vdW-DF-cx predicts that a Va_Ni^{×} center in NiAl5 (No. 140) (48-atom cell, Ni-rich) (remark: doubtful: it includes the strain energy of another functional's geometry) has a formation energy E_f of 2.68 eV.
DFT-PBEsol gives a neutral In vacancy in In2AlPAs2 (I-4m2) (30-atom cell) a calculated largest spacing between adjacent energy levels near the Fermi level of 0.580 eV and a calculated energy gap between occupied and unoccupied states of 0.000 eV.
DFT-PBEsol gives a Ni_Pd center in BaPdSnSi2 (No. 107) (1 in 5) an average DOS within approximately ±0.4 eV of the Fermi level of 0.342 states/eV per atom.
DFT-PBEsol predicts that the (001) surface of B19 WIr (Pmma) (4.8 Å film) has a work function of 5.22 eV.